First-principles data

ordered CdSe0.5Te0.5 (space group R3m) (ε_biax = +3% in the (0001) plane, all other strains zero) was studied in DFT (PBEsol) (remark: without LO-TO splitting), where its highest Γ-point phonon frequency equals 163 1/cm.